Calculated properties

gallium arsenide (GaAs) (F-43m), N substituting for As at the (111) coherent twin boundary, rotation twin, q = 0 / HSE06 on r²SCAN geometries (VASP) (remark: not checked against measurements) / segregation energy at the site closest to the fault plane (negative = bound): 0.005 eV / minimum segregation energy among sites near the fault, negative if attractive: 0.004 eV
entrance-channel complex of the gas-phase MoO2F2 + AlCl3 → MoO2ClF + AlCl2F exchange reaction, spin multiplicity 1 / PBE0-D3(BJ)//ωB97X-D3(BJ) (remark: not checked against measurements) / H − H(separated reactants) at 298 K: -101.8 kJ/mol
amorphous In-Ga-Zn oxide (In:Ga:Zn = 1:2:1), O atom (bonded to 1 In and 2 Ga at 1.85 to 2.10 Å) (the higher in coupling of 2 such), defect-free, quenched sample 2 / r²SCAN with semicore states (remark: such values missed their lab check; a learned potential made the glass) / ¹⁷O quadrupole coupling C_Q (eQV_zz/h): 5.21 MHz
a-SiN:H ([H] = 20 at.%, cell composition Si44N62H26), one Ar atom, most stable site in a single supercell, center 2.19 Å from the nearest unperturbed host atom, shortest guest–host distance d(Ar–H) = 2.46 Å, static / r²SCAN+rVV10 (remark: the glass is a bond-switching model) / harmonic wavenumber ν̃ of the highest-frequency guest mode in a rigid glass matrix: 170 cm-1 / ω_harm of the guest (2nd highest mode, fixed host): 130 cm-1 / harmonic vibrational frequency of the guest's 3rd highest mode with the glass atoms frozen: 70 cm-1